With r²SCAN ΔSCF on r²SCAN+rVV10 geometries, we obtain for a Ru atom (bonded to 4 O, and to As of the surface) of intact adsorbed RuO4 on bare In0.5Ga0.5As(110) (coverage 0.69 per nm²) (remark: not checked against measurements; the alloy is an ordered stand-in; a bond of the surface opens; less sure, as electrons probably drifted into a level that the hole pulls down; less sure for a transition metal in a compound) a Ru 3d5/2 BE shift from Ru with 4 bonded O neighbors in RuO4 vapor of -7.09 eV and a final-state term of ΔBE(Ru 3d5/2) vs. gas-phase RuO4 (reference Ru bonded to 4 O) of -3.37 eV.